Simulation summary

With DFT-r2SCAN, we obtain for pyrite-type ZnSe2 in Pa-3 (gap: HSE06, wavelength: 589, thickness: 500) a calculated Kane energy of the transition across the least direct gap of 0.00 eV.
With DFT-r2SCAN, we obtain for LiCaAs in Pnma a calculated Kane energy of the transition across the least direct gap of 0.00 eV.
With DFT-r2SCAN, we obtain for Pb2OF2 in P42/nmc a calculated Kane energy of the transition across the least direct gap of 3.43 eV.
Calculations on Ca5Al2Sb6 in Pbam with r2SCAN+rVV10 yield a calculated Kane energy of the transition across the least direct gap of 0.02 eV.
With DFT-r2SCAN, we obtain for Th3N4 in R-3m a calculated Kane energy of the transition across the least direct gap of 0.04 eV.
With DFT-r2SCAN, we obtain for BaZnGaF7 in P21/c (gap: HSE06, wavelength: 589, thickness: 500) a calculated Kane energy of the transition across the least direct gap of 0.00 eV.
With r2SCAN+rVV10, we obtain for CuMnInSe3 in Cm a calculated Kane energy of the transition across the least direct gap of 0.95 eV.
With DFT-r2SCAN, we obtain for Ag2SnSeS2 in Cmc21 (gap: HSE06, wavelength: 589, thickness: 500) a calculated Kane energy of the transition across the least direct gap of 3.46 eV.
Calculations on CsSb2F7 in C2/c (gap: HSE06, wavelength: 589, thickness: 500) with DFT-r2SCAN yield a calculated Kane energy of the transition across the least direct gap of 0.00 eV.
With r2SCAN+rVV10, we obtain for Cu2SiTe3 in Cc a calculated Kane energy of the transition across the least direct gap of 2.57 eV.
Calculations on wolframite-type MgWO4 in P2/c (gap: HSE06, wavelength: 589, thickness: 500) with DFT-r2SCAN yield a calculated Kane energy of the transition across the least direct gap of 1.17 eV.
With DFT-r2SCAN, we obtain for TiGeO4 in Cmmm a calculated Kane energy of the transition across the least direct gap of 0.00 eV.
With DFT-r2SCAN, we obtain for LaGaOS2 in Pbcm (gap: G0W0, wavelength: 589, thickness: 500) a calculated Kane energy of the transition across the least direct gap of 0.33 eV.
Calculations on Ag2BeSiTe4 in I-4 (gap: HSE06, wavelength: 589, thickness: 500) with DFT-r2SCAN yield a calculated Kane energy of the transition across the least direct gap of 2.61 eV.
Calculations on orthorhombic Zr3N4 with DFT-r2SCAN yield a calculated Kane energy of the transition across the least direct gap of 0.00 eV.
With r2SCAN+rVV10, we obtain for ZnBe2Se3 in Cmc21 a calculated Kane energy of the transition across the least direct gap of 8.68 eV.
Calculations on AgZn2InSe4 in Pmn21 (gap: HSE06, wavelength: 1550, thickness: 500) with r2SCAN+rVV10 yield a calculated Kane energy of the transition across the least direct gap of 2.69 eV.
Calculations on AlTa2O6 in P42/mnm (gap: HSE06, wavelength: 589, thickness: 500) with DFT-r2SCAN yield a calculated Kane energy of the transition across the least direct gap of 0.08 eV.
With DFT-r2SCAN, we obtain for HgZn2S3 in Cc a calculated Kane energy of the transition across the least direct gap of 5.53 eV.
Calculations on Cu2ZnGeSe2S2 in Pmn21 (gap: HSE06, wavelength: 589, thickness: 500) with DFT-r2SCAN yield a calculated Kane energy of the transition across the least direct gap of 1.15 eV.
Calculations on SrCaCd2O4 in Cmmm with DFT-r2SCAN yield a calculated Kane energy of the transition across the least direct gap of 0.00 eV.
Calculations on CaTi(BO3)2 in R-3 with DFT-r2SCAN yield a calculated Kane energy of the transition across the least direct gap of 0.28 eV.
With DFT-r2SCAN, we obtain for HgTeO3 in P-1 (gap: HSE06, wavelength: 589, thickness: 500) a calculated Kane energy of the transition across the least direct gap of 0.01 eV.
With r2SCAN+rVV10, we obtain for MgTe in F-43m a calculated Kane energy of the transition across the least direct gap of 13.40 eV and a calculated height of the onset of absorption above the band gap of 0.03 eV.